Computed values

crystal, space group, case, theory, remark, work function [eV]
AgF2, "I4/mcm, no. 140", "(101) surface, 8.6 Å slab", DFT-LDA, -, 7.19
Nb2Co, -, "(101) film, about 10 Å thick, with Mn for the outermost Co", DFT-LDA, -, 4.41
ScZr5Rh6, Cmmm, "(010) surface, 13.8 Å film", HSE06 hybrid DFT, -, 3.98
Ca3InO, "P6_3/mmc, no. 194", "(11-20) surface, 10.2 Å slab", HSE06 hybrid DFT, -, 3.39
TiSnSe2Te2, "P2/m, no. 10", "2D sheet, 1 monolayer", HSE03+SOC, doubtful, 5.40
Mo2GaB, "P6_3/mmc, no. 194", "(11-20) surface, 7.7 Å slab", r2SCAN meta-GGA, -, 4.08
BaRhCu2, -, "(11-20) surface slab, approximately 8 Å thick, indexed in the ordered unit cell, with Ag on the outermost Cu sites", DFT (PBEsol), -, 3.64
BaRhIrSn2, P4/nmm, "(100) surface, 4.6 Å film", HSE06 hybrid DFT, -, 3.31